Computed values

slab of Ge(111) whose top-layer atoms are each capped with one H, etch step (*Ge)3GeH + MeOH(g) → (*Ge)3Ge(OCH3) + H2(g) (MeOH replacing H), computational cell spanning 1.25 nm² in the surface plane
functional: rev-vdW-DF2//r2SCAN+rVV10
remark: not checked against measurements
reactant adsorption energy (negative if bound): -0.19 eV
reaction energy from separated reactants to separated products: -0.19 eV
reaction energy before product desorption (relative to isolated reactants): -0.26 eV
energy required to desorb the volatile reaction product: 0.07 eV

Ga-Zn-O in the amorphous phase (Ga:Zn at. ratio 5:1), Ga atom (bonded to 4 O; to 5 O without the defect; 2.28 Å from the defect) at an O vacancy holding one H (charge +1; as H on metal; the missing O was bonded to 3 Ga; nearest metals Ga at 1.7 Å, Ga at 2.3 Å, Ga at 2.5 Å, Ga at 2.9 Å and Ga at 3.3 Å)
functional: LAK on r2SCAN geometries
remark: such values missed their lab check; a learned potential made the glass
⁷¹Ga quadrupole coupling C_Q (eQV_zz/h): 25.6 MHz

the reaction Rh(EtCp)(cod)* → Rh(EtCp)* + cod* on Rh(111) precovered with 10.2 H per nm², 1.57 nm² cell, cod: 1,5-cyclooctadiene
functional: optB88-vdW//rev-vdW-DF2
remark: the same calculation in rev-vdW-DF2 missed its lab check on clean surfaces' barriers; any barrier to entering the layer is left out; DFT didn't follow the whole path
transition-state energy referenced to the vapor-phase reactant: -0.07 eV

gaseous MnCp(CO)(N2)⁺, sextet, cation of: carbonyl(cyclopentadienyl)(dinitrogen)manganese
functional: r2SCAN-D4//ωB97X-D3(BJ)
remark: a ground state's spin is unsure
E$_{elec}$(S = 3/2) − E$_{elec}$(S = 5/2): -0.27 eV